Computed values

cubic LAO in Pm$\bar{3}$m, #221, +2% equibiaxial strain in (111) by RPBE+D3 → elastic strain energy 10.86 meV per atom, direction-averaged in-plane stress σ$_{ip}$ (positive for tension) 7.903 GPa
ordered GaAs$_{0.6}$Sb$_{0.4}$ in R3m, #160, +2.4% equibiaxial strain in (11$\bar{2}$0) by PET-OMat-S (machine-learned potential) → elastic strain energy 10.43 meV per atom, direction-averaged in-plane stress σ$_{ip}$ (positive for tension) 2.543 GPa
half-Heusler DyPtBi, +1% (001) biaxial strain, out-of-plane dimension fixed by PET-OMat-S (machine-learned potential) → elastic strain energy 2.980 meV per atom, direction-averaged in-plane stress σ$_{ip}$ (positive for tension) 1.863 GPa
wurtzite cadmium(II) oxide in P6$_{3}$mc, #186, +2% equibiaxial strain in (0001) by r2SCAN → elastic strain energy 1.165 meV per atom, direction-averaged in-plane stress σ$_{ip}$ (positive for tension) -1.218 GPa
PtPd$_{2}$NiSi$_{4}$ in Pm, #6, -1.5% equibiaxial strain in (001) by MACE-MPA-0 (machine-learned potential) → elastic strain energy 4.625 meV per atom, direction-averaged in-plane stress σ$_{ip}$ (positive for tension) -3.533 GPa
Ba$_{3}$HfZr$_{2}$O$_{9}$ in Cmmm, #65, +1% (001) biaxial strain, out-of-plane dimension fixed by PBE → elastic strain energy 3.133 meV per atom, direction-averaged in-plane stress σ$_{ip}$ (positive for tension) 3.546 GPa
titania-II in Pbcn, #60, uniaxially strained by -1% along [001] by PBEsol → elastic strain energy 0.849 meV per atom, σ (uniaxial, tension positive) -2.621 GPa
wurtzite zinc sulphide in P6$_{3}$mc, #186, +2% (0001) biaxial strain, out-of-plane dimension fixed by Stillinger-Weber (force field) → elastic strain energy 7.576 meV per atom, direction-averaged in-plane stress σ$_{ip}$ (positive for tension) 2.974 GPa